Computed values

Within PBEsol ΔSCF on r²SCAN+rVV10 geometries, a surface Mg atom (bonded to 4 O, and to 2 F of the adsorbate; 0.2 Å above the adsorbate-free surface's top heavy atom) beside reacted F2 (split into 2 × F (on Mg)) on bare MgO(100) (coverage 0.71 per nm²) (remark: its lab check passed, but had no case like this; other products may be lower) is found to have a Mg 2p3/2 chemical shift referenced to the substrate's own Mg 2p3/2 line of 0.97 eV.